Calculated properties

1. CuPt-ordered AsIn2Sb, (11-20) facet: r2SCAN+rVV10 γ_surf 0.56 J/m2
2. B10Ni19Y3 in #12, (11-1) facet, treated as non-magnetic: r2SCAN γ_surf 2.15 J/m2
3. Gd8IrLu7O24 in #2: HSE06 atomic volume 13.6 A^3/atom
4. Cu4KSe3 in #123, (103) facet: r2SCAN (remark: perhaps lowered by a distortion) γ_surf 0.26 J/m2
5. titanium(III) nitride in #194, (10-10) facet: r2SCAN vacuum work function 3.06 eV [measured: TiN (Fm-3m): work function 3.75 eV]
6. Cd4HgSSe4 in #44: DD-r2SCANH with spin-orbit coupling computed electronic band gap 1.38 eV
7. strontium metaborate in #60: an optimally tuned hybrid (PBE-based, with a spin-orbit correction) computed Eg^dir − Eg (optimally tuned hybrid) 0.10 eV
8. BFeW in #62, (102) facet: r2SCAN vacuum work function 4.90 eV
9. Hf4N5U in #166: r2SCAN E_f -1.85 eV per atom
10. Al5Co2 in #194, nitrogen interstitial: r2SCAN binding energy of an extra nitrogen atom to the host lattice -0.13 eV, volume change on inserting one N atom 6.4 Å^3, change in total magnetic moment of the cell on adding one N atom 0.00 μ_B
11. CaMgP2Sr in #36, (130) facet: r2SCAN γ_surf 0.82 J/m2
12. Cu3As in Pm-3m, (111) surface: the study of adsorption in BEEF-vdW (on RPBE's structures) Bayesian error estimate σ for the adsorption energy of sulfur (BEEF-vdW) 0.16 eV